Sr2LuRuO6 (P4/mmm) / SevenNet-0 (machine-learned potential) (remark: not the ground state) / lowest optical phonon frequency at Γ (imaginary shown as negative) -177.3 cm⁻¹
BaSrZrTaO6 (P4_2/mmc) / LDA (remark: doubtful: it includes the strain energy of another functional's geometry) / formation energy -3.7 eV/atom